Calculated properties

Calculations on La2PdRh in Pm with LAK (remark: doubtful: it includes the strain energy of another functional's geometry) yield a ΔH_mix relative to LaRh (Cmcm) and LaPd (Cmcm) of -14.03 meV per atom.